Computed values

Calculations on TiHfCN (P4mm) with optB88-vdW yield a density of states within about 0.4 eV of the Fermi energy of 0.268 states/eV per atom.

With DFT-PBE, we obtain for ZrAsP (Pmc2_1) (remark: doubtful: it includes the strain energy of another functional's geometry) an E_form of -0.90 eV/atom.

With DFT-PBEsol, we obtain for TaMo2ReS4Te4 (Pm) a density of states within about 0.4 eV of the Fermi energy of 0.318 states/eV per atom.

With DFT-PBEsol, we obtain for a neutral vacancy on the titanium sublattice in hafnium titanate (HfTiO4) (Pc) (cell size N_atoms = 24) an average outward displacement of the defect's nearest neighbors of 0.160 Å and a largest displacement magnitude among host-lattice atoms of 0.440 Å.

With DFT-PBEsol, we obtain for Mg2CdZnS4(11-20) (R-3m) (7.4 Å slab) an ionization energy of 5.28 eV.

Calculations on Li4SrN2 (I41/amd) with MACE-MPA-0 (machine-learned potential) yield an E_form of -0.47 eV/atom.

With DFT-PBE, we obtain for PtNiSi2(010) (Pmc2_1) (17.4 Å slab) (remark: doubtful: it includes the strain energy of another functional's geometry) a surface energy of 1.97 J/m^2.

With PBE+D3(BJ), we obtain for Sb2SeTe2 (R3m) a lattice constant a of 4.194 Å and a lattice parameter c of 29.10 Å.